Q: What does PBE0-D3(BJ)/SMD//B3LYP-D4 give for H3O⁺-mediated Cd–Te bond hydrolysis in Cd(OH)(H2O)2–TeH (CdTe cluster model) in aqueous solution (explicit solvation by 3 extra waters, 1 molar etchant, hydrolytic mechanism) (remark: this method missed its lab check; the metal has fewer neighbors than in many solids, so may react far more easily than its film; the metal may hold too few waters; ωB97M-V's barriers on metals are below measured ones)?
A: The Gibbs energy barrier at 25 °C (largest rise from the reactants or any minimum reached first) is 64.1 kJ/mol and the log10 of the Eyring rate per bond in s⁻¹ (25 °C, 1 mol/L of etchant) is 1.6.

Task: estimate the r2SCAN-D4/SMD//B3LYP-D4 result for the aqueous cleavage of the Y-O bond of Y(OH)F(H2O)-OY(OH)2(H2O) (a cluster model of Y2O3) by HF (3 further explicit waters, etchant at 1 mol/L, a path on which the metal first binds the new group) (remark: this method missed its lab check; the metal has fewer neighbors than in many solids, so may react far more easily than its film; the metal may hold too few waters; ωB97M-V's barriers on metals are below measured ones; forms with a further bridge, which can be much lower, were left out).
Answer: Gibbs energy barrier at 25 °C (largest rise from the reactants or any minimum reached first) 29.3 kJ/mol and log10 of the Eyring rate per bond in s⁻¹ (25 °C, 1 mol/L of etchant) 7.7

Task: estimate the r2SCAN-D4/SMD//B3LYP-D4 result for OH⁻ attack on an InF2(H2O)-NHIn(OH)2(H2O) cluster representing InN with In–N bond rupture in aqueous medium (explicit solvation by 3 extra waters, 1 molar etchant, hydrolytic mechanism) (remark: this method missed its lab check; the metal has fewer neighbors than in many solids, so may react far more easily than its film; the metal may hold too few waters; ωB97M-V's barriers on metals are below measured ones; forms with a further bridge, which can be much lower, were left out).
Answer: Gibbs energy barrier at 25 °C (largest rise from the reactants or any minimum reached first) 58.5 kJ/mol and log10 of the Eyring rate per bond in s⁻¹ (25 °C, 1 mol/L of etchant) 2.5

Task: estimate the r2SCAN-D4/SMD//B3LYP-D4 result for Ge-Ge bond oxidation by aqueous peracetic acid (Ge cluster model Ge(OH)F2-GeH3) (3 additional explicit water molecules, 1 M etchant, stepwise oxidation, alternative to the lowest pathway found) (remark: this method missed its lab check; ωB97M-V's barriers for Ge and SiGe are far above those from measured etch rates).
Answer: Gibbs energy barrier at 25 °C (largest rise from the reactants or any minimum reached first) 46.1 kJ/mol

Task: estimate the PBE0-D3(BJ)/SMD//B3LYP-D4 result for the Si-Si bond of SiHF-Si on an edge of an H-terminated ten-atom silicon cluster (a (100) surface model), oxidized by H2O2 in the presence of HCl in water (1 mol dm⁻³ preassociated etchant, 3 further water molecules treated explicitly, oxidation in one elementary step) (remark: this method missed its lab check).
Answer: Gibbs energy barrier at 25 °C (largest rise from the reactants or any minimum reached first) 83.5 kJ/mol and log10 of the Eyring rate per bond in s⁻¹ (25 °C, 1 mol/L of preassociated etchant) -1.8

Task: estimate the PBE0-D3(BJ)/SMD//B3LYP-D4 result for the aqueous oxidation of the Si-Si bond of Si(SiH3)(OH)2-SiH3 (a cluster model of silicon) by H2O2 (4 further explicit waters, etchant at 1 mol/L, an alternative to the lowest path found, multistep oxidation) (remark: this method missed its lab check).
Answer: Gibbs energy barrier at 25 °C (largest rise from the reactants or any minimum reached first) 85.2 kJ/mol

Task: estimate the PBE0-D3(BJ)/SMD//B3LYP-D4 result for OH⁻ attack on an InCl2(H2O)-NHIn(OH)2(H2O) cluster representing InN with In–N bond rupture in aqueous medium (explicit solvation by 3 extra waters, 1 molar etchant, hydrolytic mechanism) (remark: this method missed its lab check; the metal has fewer neighbors than in many solids, so may react far more easily than its film; the metal may hold too few waters; ωB97M-V's barriers on metals are below measured ones; forms with a further bridge, which can be much lower, were left out).
Answer: Gibbs energy barrier at 25 °C (largest rise from the reactants or any minimum reached first) 54.8 kJ/mol and log10 of the Eyring rate per bond in s⁻¹ (25 °C, 1 mol/L of etchant) 3.2

Task: estimate the ωB97M-V/SMD//B3LYP-D4 result for the aqueous cleavage of the Si-As bond of SiF3-AsH2 (a cluster model of arsenic-doped silicon) by water (model with 3 extra explicit waters, reacting associatively in pure water) (remark: this method missed its lab check).
Answer: Gibbs energy barrier at 25 °C (largest rise from the reactants or any minimum reached first) 55.5 kJ/mol and log10 of the Eyring rate per bond in s⁻¹ (25 °C, in pure water) 3.1

Q: What does PBE0-D3(BJ)/SMD//B3LYP-D4 give for the aqueous cleavage of the Ti-N bond of Ti(NH2)3-NHTi(NH2)3 (a cluster model of a nitrogen-rich nitride of Ti) by HF2⁻ (alternative path (not the lowest found) with the incoming ligand adding to the metal first, 3 extra explicit waters, 1 M etchant) (remark: this method missed its lab check; the metal has fewer neighbors than in many solids, so may react far more easily than its film; the metal may hold too few waters; ωB97M-V's barriers on metals are below measured ones; forms with a further bridge, which can be much lower, were left out)?
A: The Gibbs energy barrier at 25 °C (largest rise from the reactants or any minimum reached first) is 55.0 kJ/mol.

Q: What does LC-ωPBE-D3(BJ)/SMD//B3LYP-D4 give for the silicon nitride wet-etch step in which aqueous HF with H3PO4 breaks the Si-N bond of the model cluster Si(NH2)F2-NHSiH3 (explicit solvation by 3 extra waters, 1 molar etchant in preassociated form, associative channel, distinct from the lowest channel identified) (remark: this method missed its lab check; ωB97M-V's Si-N barriers are far below those from measured etch rates)?
A: The Gibbs energy barrier at 25 °C (largest rise from the reactants or any minimum reached first) is 89.0 kJ/mol.

Task: estimate the DLPNO-CCSD(T)/CBS//B3LYP-D4 plus ωB97M-V/SMD solvation result for the aqueous cleavage of the Si-H bond of Si(SiH3)2(OH)-H (a cluster model of silicon) by OH⁻ (3 further explicit waters, etchant at 1 mol/L, an alternative to the lowest path found, associative path) (remark: this method missed its lab check; rough, as a constrained structure stands in for a saddle).
Answer: Gibbs energy barrier at 25 °C (largest rise from the reactants or any minimum reached first) 67.4 kJ/mol

Task: estimate the ωB97M-V/C-PCM//B3LYP-D4 result for aqueous hydrolysis of the silicon–nitrogen bond by H2O in silicon nitride modeled as the SiF3-N(SiH3)2 cluster (alternative associative route rather than the lowest found, in neat water with 2 additional explicit waters) (remark: this method missed its lab check; ωB97M-V's Si-N barriers are far below those from measured etch rates).
Answer: Gibbs energy barrier at 25 °C (largest rise from the reactants or any minimum reached first) 46.3 kJ/mol

Q: What does r2SCAN-D4/SMD//B3LYP-D4 give for the aqueous cleavage of the Si-Ge bond of SiH(GeH3)(SiH3)-GeH3 (a cluster model of SiGe) by OH⁻ (3 further explicit waters, etchant at 1 mol/L, associative path) (remark: this method missed its lab check; ωB97M-V's barriers for Ge and SiGe are far above those from measured etch rates)?
A: The Gibbs energy barrier at 25 °C (largest rise from the reactants or any minimum reached first) is 52.2 kJ/mol and the log10 of the Eyring rate per bond in s⁻¹ (25 °C, 1 mol/L of etchant) is 3.6.

Q: What does ωB97M-V/SMD//B3LYP-D4 give for aqueous Ge–Ge hydrolysis of the germanium model cluster Ge(OH)F2–GeH3 (direct mechanism in pure water, no adduct, 3 extra explicit H2O, alternative to the lowest-energy path found) (remark: this method missed its lab check; ωB97M-V's barriers for Ge and SiGe are far above those from measured etch rates)?
A: The Gibbs energy barrier at 25 °C (largest rise from the reactants or any minimum reached first) is 181.3 kJ/mol.

Task: estimate the PBE0-D3(BJ)/SMD//B3LYP-D4 result for the aqueous cleavage of the Ge-Si bond of Ge(OH)-Si at a corner of a ten-atom cage cut from silicon and capped with H, as on a (111) face, with Si elsewhere (a cluster model of SiGe) by OH⁻ (3 additional explicit water molecules, 1 M etchant, associative mechanism) (remark: this method missed its lab check; ωB97M-V's barriers for Ge and SiGe are far above those from measured etch rates).
Answer: Gibbs energy barrier at 25 °C (largest rise from the reactants or any minimum reached first) 95.9 kJ/mol and log10 of the Eyring rate per bond in s⁻¹ (25 °C, 1 mol/L of etchant) -4.0

Task: estimate the ωB97M-V/C-PCM//B3LYP-D4 result for the aqueous oxidation of the Si-H bond of SiF3-H by H2O2 with F⁻ (3 further explicit waters, etchant at 1 mol/L, its parts already together, multistep oxidation) (remark: this method missed its lab check).
Answer: Gibbs energy barrier at 25 °C (largest rise from the reactants or any minimum reached first, even off the path) 73.6 kJ/mol and log10 of the Eyring rate per bond in s⁻¹ (25 °C, 1 mol/L of preassociated etchant) -0.1

Task: estimate the ωB97M-V/SMD//B3LYP-D4 result for the Si–N bond-breaking reaction between HF2⁻ and a cluster mimicking silicon nitride (Si(OH)3-NH2) under aqueous conditions (1 explicit waters beyond the reactants, c(etchant) = 1 mol/L, associative) (remark: this method missed its lab check; with so few waters the barrier may be far off; ωB97M-V's Si-N barriers are far below those from measured etch rates).
Answer: Gibbs energy barrier at 25 °C (largest rise from the reactants or any minimum reached first) 47.1 kJ/mol, log10 of the Eyring rate per bond in s⁻¹ (25 °C, 1 mol/L of etchant) 4.5 and log10 of the second-order Eyring rate constant per bond in L mol⁻¹ s⁻¹ (25 °C, dilute limit) 4.5

Task: estimate the LC-ωPBE-D3(BJ)/SMD//B3LYP-D4 result for aqueous-phase Si–C scission by NH2O⁻ in the Si(OH)F2-CH2SiH3 cluster model of SiC or SiCO (3 additional explicit water molecules, 1 M etchant, associative mechanism) (remark: this method missed its lab check).
Answer: Gibbs energy barrier at 25 °C (largest rise from the reactants or any minimum reached first, even off the path) 119.9 kJ/mol and log10 of the Eyring rate per bond in s⁻¹ (25 °C, 1 mol/L of etchant) -8.2

Task: estimate the LC-ωPBE-D3(BJ)/SMD//B3LYP-D4 result for OH⁻ attack on a SiF3-OSiH3 cluster representing SiO2 with Si–O bond rupture in aqueous medium (4 additional explicit water molecules, 1 M etchant, associative mechanism) (remark: this method missed its lab check).
Answer: Gibbs energy barrier at 25 °C (largest rise from the reactants or any minimum reached first) 62.3 kJ/mol and log10 of the Eyring rate per bond in s⁻¹ (25 °C, 1 mol/L of etchant) 1.9

Task: estimate the PBE0-D3(BJ)/SMD//B3LYP-D4 result for the Ge-Ge bond-breaking attack of NH2O⁻(aq) on the Ge(GeH3)2(OH)-GeH3 cluster model of germanium (3 additional explicit H₂O, etchant at 1 mol L⁻¹, alternative pathway (associative) rather than the lowest found) (remark: this method missed its lab check; ωB97M-V's barriers for Ge and SiGe are far above those from measured etch rates).
Answer: Gibbs energy barrier at 25 °C (largest rise from the reactants or any minimum reached first) 86.8 kJ/mol

Q: What does r2SCAN-D4/SMD//B3LYP-D4 give for aqueous In-P scission with HF as the etching species (In(OH)2(H2O)-PH2 cluster for InP) (1 M etchant, 2 more waters treated explicitly, bond from the metal to the incoming group forms first) (remark: this method missed its lab check; the metal has fewer neighbors than in many solids, so may react far more easily than its film; the metal may hold too few waters; ωB97M-V's barriers on metals are below measured ones)?
A: The Gibbs energy barrier at 25 °C (largest rise from the reactants or any minimum reached first, even off the path) is 84.7 kJ/mol and the log10 of the Eyring rate per bond in s⁻¹ (25 °C, 1 mol/L of etchant) is -2.1.

Q: What does LC-ωPBE-D3(BJ)/SMD//B3LYP-D4 give for aqueous-phase Si–O bond scission by H3PO4 + H3O⁺ in the SiO2 model cluster SiF3-OSiH3 (3 additional explicit water molecules, 1 M preassociated etchant, associative pathway) (remark: this method missed its lab check; rough, as its top isn't a saddle)?
A: The Gibbs energy barrier at 25 °C (largest rise from the reactants or any minimum reached first) is 58.7 kJ/mol and the log10 of the Eyring rate per bond in s⁻¹ (25 °C, 1 mol/L of preassociated etchant) is 2.5.

Q: What does r2SCAN-D4/SMD//B3LYP-D4 give for Si–N bond cleavage in Si(CH3)3-NHSiH3 (SiCN cluster model) by OH⁻ and N(CH3)4⁺ in aqueous solution (3 additional explicit water molecules, 1 M preassociated etchant, associative pathway) (remark: this method missed its lab check; ωB97M-V's Si-N barriers are far below those from measured etch rates)?
A: The Gibbs energy barrier at 25 °C (largest rise from the reactants or any minimum reached first) is 85.2 kJ/mol and the log10 of the Eyring rate per bond in s⁻¹ (25 °C, 1 mol/L of preassociated etchant) is -2.1.

Q: What does LC-ωPBE-D3(BJ)/SMD//B3LYP-D4 give for the aqueous cleavage of the Si-O bond of Si(OSiH3)2(O⁻)-OSiH3 (a cluster model of SiO2 in an alkali) by water (model with 3 extra explicit waters, reacting associatively in pure water) (remark: this method missed its lab check)?
A: The Gibbs energy barrier at 25 °C (largest rise from the reactants or any minimum reached first) is 74.7 kJ/mol and the log10 of the Eyring rate per bond in s⁻¹ (25 °C, in pure water) is -0.3.

Task: estimate the ωB97M-V/C-PCM//B3LYP-D4 result for aqueous Al-As scission with HBr as the etching species (Al(OH)2(H2O)-AsH2 cluster for AlAs) (direct mechanism with no adduct intermediate, 3 additional explicit waters, preformed etchant complex at 1 mol/L) (remark: this method missed its lab check; the metal has fewer neighbors than in many solids, so may react far more easily than its film; the metal may hold too few waters; ωB97M-V's barriers on metals are below measured ones).
Answer: Gibbs energy barrier at 25 °C (largest rise from the reactants or any minimum reached first) 62.0 kJ/mol and log10 of the Eyring rate per bond in s⁻¹ (25 °C, 1 mol/L of preassociated etchant) 1.9

Task: estimate the ωB97M-V/SMD//B3LYP-D4 result for the acidic hydrolysis of SiF3-H with H3O⁺ in aqueous solution (Si–H bond scission) (3 additional explicit water molecules, 1 M etchant, associative mechanism) (remark: this method missed its lab check; probably too high, as the hydronium must stay beside the bond).
Answer: Gibbs energy barrier at 25 °C (largest rise from the reactants or any minimum reached first) 105.3 kJ/mol, log10 of the Eyring rate per bond in s⁻¹ (25 °C, 1 mol/L of etchant) -5.7 and log10 of the second-order Eyring rate constant per bond in L mol⁻¹ s⁻¹ (25 °C, dilute limit) -5.7

Q: What does ωB97M-V/SMD//B3LYP-D4 give for the aqueous cleavage of the B-N bond of B(NH2)(OH)-NHB(NH2)2 (a cluster model of boron nitride) by H3PO4 (3 further explicit waters, etchant at 1 mol/L, an alternative to the lowest path found, associative path) (remark: this method missed its lab check)?
A: The Gibbs energy barrier at 25 °C (largest rise from the reactants or any minimum reached first) is 48.6 kJ/mol.

Task: estimate the LC-ωPBE-D3(BJ)/SMD//B3LYP-D4 result for the oxidation by aqueous H2O2 of the Si–Si bond in silicon modeled as a Si(OH)3–SiH2F cluster (3 extra explicit H2O, [etchant] = 1 M, multistep oxidation pathway) (remark: this method missed its lab check).
Answer: Gibbs energy barrier at 25 °C (largest rise from the reactants or any minimum reached first) 81.2 kJ/mol and log10 of the Eyring rate per bond in s⁻¹ (25 °C, 1 mol/L of etchant) -1.4

Q: What does LC-ωPBE-D3(BJ)/SMD//B3LYP-D4 give for the cleavage of the Si–N bond of the silicon nitride cluster model SiF3-N(SiH3)2 by H3PO4 in aqueous solution (2 additional explicit water molecules, 1 M etchant, associative mechanism) (remark: this method missed its lab check; ωB97M-V's Si-N barriers are far below those from measured etch rates)?
A: The Gibbs energy barrier at 25 °C (largest rise from the reactants or any minimum reached first) is 39.7 kJ/mol and the log10 of the Eyring rate per bond in s⁻¹ (25 °C, 1 mol/L of etchant) is 5.8.

Q: What does LC-ωPBE-D3(BJ)/SMD//B3LYP-D4 give for Si-N cleavage by F⁻(aq) + NH4⁺(aq) in Si(OH)2F-NHSiH3 (SiN cluster model) (3 additional explicit water molecules, 1 M preassociated etchant, associative pathway) (remark: this method missed its lab check; ωB97M-V's Si-N barriers are far below those from measured etch rates)?
A: The Gibbs energy barrier at 25 °C (largest rise from the reactants or any minimum reached first) is 29.2 kJ/mol and the log10 of the Eyring rate per bond in s⁻¹ (25 °C, 1 mol/L of preassociated etchant) is 7.7.

Task: estimate the r2SCAN-D4/SMD//B3LYP-D4 result for the aqueous cleavage of the Si-N bond of Si(NH2)3-NH2 (a cluster model of silicon nitride) by acid hydrolysis with H3O⁺ (no further explicit waters, etchant at 1 mol/L, associative path) (remark: this method missed its lab check; with so few waters the barrier may be far off; ωB97M-V's Si-N barriers are far below those from measured etch rates).
Answer: Gibbs energy barrier at 25 °C (largest rise from the reactants or any minimum reached first) 53.8 kJ/mol and log10 of the Eyring rate per bond in s⁻¹ (25 °C, 1 mol/L of etchant) 3.4

Task: estimate the ωB97M-V/SMD//B3LYP-D4 result for the bond-cleaving attack of water, assisted by F⁻, on the Si–N bond of the Si3N4 cluster model SiF3-N(SiH3)2 in the aqueous phase (3 additional explicit water molecules, 1 M etchant, associative mechanism) (remark: this method missed its lab check; another of the molecules may react from a side branch more easily; ωB97M-V's Si-N barriers are far below those from measured etch rates).
Answer: Gibbs energy barrier at 25 °C (largest rise from the reactants or any minimum reached first) 63.8 kJ/mol, log10 of the Eyring rate per bond in s⁻¹ (25 °C, 1 mol/L of etchant) 1.6 and log10 of the second-order Eyring rate constant per bond in L mol⁻¹ s⁻¹ (25 °C, dilute limit) 7.8